First-principles data

r²SCAN shifted to the HSE06 gap+SOC run on PbS (#194) finished: long-wavelength refractive index = 3.19, electronic part of the relative permittivity (ε_el) = 10.2, index of refraction n for 589 nm light = 4.03, long-wavelength birefringence = 0.659, Δn(589 nm) = 1.707, E_onset (direct absorption, α = 1/μm) = 1.21 eV [observed: PbS (Fm-3m): refractive index = 3.9 (at 589 nm), electronic permittivity = 17 (298 K)]
r2SCAN meta-GGA run on Mg4Ir2InGe (P-6m2) finished: nearest-neighbour bond length d(Ir–Ge) = 2.57 Å, nearest-neighbour bond length d(Ir–In) = 2.57 Å, nearest-neighbour bond length d(Mg–Ir) = 2.80 Å